MS-PBEl predicts that the (101) surface of Mg8Bi (I4/mmm) (12.1 Å film) has a theoretical band-gap energy of 0.00 eV.
GGA-PBEsol predicts that Sc5C (R-3m) has an E_f of -0.21 eV per atom.
GGA-PBEsol gives a neutral Cu vacancy in RhCuZn6 (Pmm2) (32-atom cell) a near-Fermi-level density of states (DOS, window half-width ≈ 0.4 eV) of 0.311 states/eV per atom.
r2SCAN-L gives In substituting for Pb (site 1 of 2) in NaIrPb2O6 (R3) (1 in 6) a near-Fermi-level density of states (DOS, window half-width ≈ 0.4 eV) of 0.445 states/eV per atom.